{"formula": "Si on Ga's site with added H near the interface of Si3N4 on the polar faces of GaN", "case": "0.8 Å into the GaN from its (0001) gallium-face interface with Si₃N₄ (interface 1)", "xc": "HSE06", "remark": "one site in one model; not checked against measurements", "dissociation energy to interstitial H 4.9 Å inside the GaN, Fermi level at the bottom of the GaN conduction band [eV]": 2.02}